According to r²SCAN, hexagonal In3Sn in #194 has a mass per unit volume of 7.210 g/cm3, a mean nearest-neighbour (NN) spacing of 3.314 Å, a lattice parameter along the a axis of 6.653 Å, a lattice parameter c of 5.565 Å and a ⟨d⟩ from the In site to its 12 NNs of 3.355 Å.